Computed values

## hexagonal ZnS (10-10) covered by fcc Cu (100), fit 3
r2SCAN+rVV10 results
remark: this method failed a lab check: work of separation
work per unit area to separate the interface into two free surfaces: 1.34 J/m^2